Computed values

Task: estimate the HSE06 result for a (001)-oriented surface of BaBiLaO6Sr (P-1, no. 2) (terminated by O over O and LaBi, from the bulk band edges).
Answer: ionization energy 5.8 eV

Task: estimate the r2SCAN result for the (100) surface of YPtSi (Pnma) (ending in 2 Y over Si).
Answer: E_vac − E_F 3.2 eV

Q: What does HSE06 give for V(Ga) in ordered In0.25Ga0.75Se (P63mc, no. 186) (site 2a at 0 0 0.08)?
A: The (0/-) level relative to the valence band maximum is 0.06 eV and the (0/-) level's depth below the conduction band minimum is 1.49 eV.

Q: What does r2SCAN with HSE06 band edges give for Zr on Y's site in YAlF6 (Fm-3m) (in the growth that favours it most)?
A: The formation energy at the VBM for charge state +1 is -6.46 eV, the formation energy at the VBM for charge state 0 is 0.78 eV and the formation energy at the VBM for charge state -1 is 10.03 eV.

Q: What does r2SCAN give for the Al–vacancy pair moving on the Si sublattice in silicon (q=-1) (remark: In r2SCAN, at the lowest form, the triplet lies only +0.06 eV from the closed shell before it relaxes, and it has a path only in the smaller cell; this method missed its lab check)?
A: The barrier to long-range migration in 3D is 1.56 eV.

Q: What does r2SCAN+rVV10 with HSE06 band edges give for Zr(Y) in GaS3Y (Ama2, no. 40) (remark: further charges may be stable)?
A: The number of unpaired electrons (q = +1) is 0.00 and the number of unpaired electrons (q = 0) is 1.

Task: estimate the r2SCAN result for the (001) surface of NdPtGa (Pnma) (ending in Ga over Pt).
Answer: outward shift δz of outer Ga atoms with respect to mid-slab -0.04 Å

Q: What does r2SCAN with HSE06 band edges give for interstitial H in half-Heusler ScPdSb (F-43m)?
A: The (+/0) level relative to the valence band maximum is 0.02 eV, the (+/0) level's depth below the conduction band minimum is 0.45 eV, the (0/-) level relative to the valence band maximum is 0.02 eV and the (0/-) level's depth below the conduction band minimum is 0.45 eV.

Q: What does r2SCAN give for a (011)-oriented surface of NTiZr2 (Immm, no. 71) (terminated by a half layer of Ti over Zr)?
A: The mean in-plane tensile surface stress is 1.9 N/m.

Q: What does r2SCAN with HSE06 band edges give for Y on Ge's site in Y3CuGeSe7 (P63) (in the growth that favours it most) (remark: further charges may be stable)?
A: The defect formation energy at mid-gap is 2.11 eV.

Q: What does HSE06 give for a nearest-neighbor Ga(i)–S(O) pair in beta-gallium oxide (C2/m, no. 12) (remark: S_O–Ga_i(+3) may not be converged)?
A: The E_bind (S(O)⁰ + Ga(i)³⁺ -> (S(O)-Ga(i))³⁺, energy cost of separating the pair) is 0.36 eV.

Task: estimate the r2SCAN with HSE06 band edges result for F on O's site in Ba3ZnNb2O9 (P-3m1) (site 6i at 0.17 0.83 0.68) (remark: further charges may be stable).
Answer: emission FWHM at 300 K for hole capture in charge state 0 0.64 eV

Task: estimate the r2SCAN with HSE06 band edges result for Hf(i) in Hf2N2O (P1, no. 1) (remark: further charges may be stable).
Answer: ZPL position for hole capture by a center of charge +3 1.66 eV, relaxation energy for hole capture in charge state +3 0.60 eV, average vibrational quantum for hole capture by a center of charge +3 57 meV, Huang–Rhys factor (lower bound) for hole capture in the +3 charge state 10.5, classical barrier for nonradiative hole capture in charge state +3 0.48 eV and emission peak energy for radiative hole capture in charge state +3 1.07 eV

Task: estimate the r2SCAN with HSE06 band edges result for Li on Sr's site in Sr9Cu2Zn4O14 (C2/m) (site 4i at 0.19 0 0.07, in the growth that favours it most) (remark: further charges may be stable).
Answer: defect formation energy at mid-gap 0.79 eV

Task: estimate the r2SCAN+U result for a (021)-oriented surface of potassium chromium trifluoride (C2/m, no. 12) (terminated by 2 F over F).
Answer: mean in-plane tensile surface stress 0.2 N/m

Q: What does HSE06 give for a (111)-oriented surface of CrMnO6Y2 (P21/c, no. 14) (terminated by O over 2 O, O and O, from the bulk band edges)?
A: The conduction band minimum below the vacuum level is 3.7 eV.